Calculated properties

When MgBe2N2 (space group P-3m1) is calculated with r2SCAN, quasi-harmonic to first order, the coefficient of linear thermal expansion parallel to c at 300 K from DFT with the r2SCAN functional is 8.4 ppm/K.